- InGaZnO4 in the amorphous state, Zn atom (with a share of the trapped electrons; neighbours O at 2.01, 2.01 and 2.26 Å; nearest metal Zn at 2.44 Å; 2.42 Å from the defect) at an O vacancy (charge 0; the missing O was bonded to 1 Ga and 2 Zn; nearest metals Zn at 1.8 Å, Zn at 2.4 Å, Ga at 3.5 Å, Zn at 3.6 Å and Zn at 3.6 Å): LAK ΔSCF on r2SCAN geometries (remark: not checked against measurements; a learned potential made the glass; it may ionize in a larger cell; includes a lasting rearrangement of the glass) Zn 2p core-level binding energy shift relative to the Zn average in the defect-free film -0.78 eV